DFT results

HSE06 hybrid DFT predicts that N at an interstitial site (N_{i}) in 3C-SiC (F-43m) (μ_tot(q = +2) = 1 μB, μ_tot(q = +1) = 0 μB) (remark: the spin is unsure; such barriers missed their lab check, and real ones can be far lower) has a ΔEb for electron capture, q = +2 (classical, from potential energy curves along the configuration coordinate) of 0.93 eV, a non-radiative electron-capture barrier by Marcus theory, starting from charge state +2 of 0.81 eV, a classical barrier to hole trapping by the defect in charge state +1, from configuration-coordinate curves of 0.00 eV and a nonradiative hole capture barrier in the Marcus approximation, charge state +1 before capture of 0.01 eV.
r2SCAN meta-GGA predicts that a defect pair of O-site C and Hf-site Sn (C_{O}–Sn_{Hf}) in monoclinic HfO2 (P21/c) (O site type: 3 × Hf at mean 2.08 Å, spin polarization 2 μB at q = 0 and 1 μB at q = -1, metastable minimum used for q = -1) (remark: one charge is never the lowest (negative U); the spin is unsure; the host also self-traps holes; such barriers missed their lab check, and real ones can be far lower) has a classical barrier to hole trapping by the defect in charge state -1, from configuration-coordinate curves of 0.63 eV and a nonradiative hole capture barrier in the Marcus approximation, charge state -1 before capture of 0.50 eV.